DFT results

r2SCAN+rVV10 gives the etch step (*Ge)2(*GeH)GeCl + HCl(g) → (*Ge)(*GeH)GeCl2 + *GeH (HCl breaking the Ge-Ge back bond) on H-terminated Ge(100)-(2×1) (one H per dimer atom) (computational cell spanning 1.28 nm² in the surface plane) a ΔZPE‡ (relative to the adsorbed state) of -0.08 eV, a zero-point vibrational energy (ZPVE) contribution to the transition state energy relative to isolated reactants of -0.04 eV, a ΔZPE_ads (before reaction) of 0.04 eV and a change in zero-point energy from the separated reactants to the product of 0.04 eV.
r2SCAN+rVV10 predicts that the ligand transfer F* + SiHCl(CH3)2 → Cl* + SiHF(CH3)2, which hands Cl to a top Si atom (originally bonded to 3 N and 1 F) on β-Si3N4(0001) slab whose surface carries 6.0 F atoms and 6.0 NH species per nm² (simulation cell with a 1.50 nm² cross-section parallel to the surface) has a zero-point energy correction to the activation barrier, relative to the adsorbed state of -0.01 eV, a ZPE correction to E_TS (referenced to separated reactants) of 0.03 eV, a zero-point vibrational energy correction to the adsorption energy before reaction of 0.04 eV and a zero-point contribution to the reaction energy with reactants and products both at infinite separation of -0.01 eV.